DFT results

- 2H-MoSe₂, Se-site H: DD-RSH-CAM (remark: this charge state isn't settled) nearest-neighbour H–Mo distance, charge state -2 1.96 Å, off-centre displacement of the H atom at charge -2 0.84 Å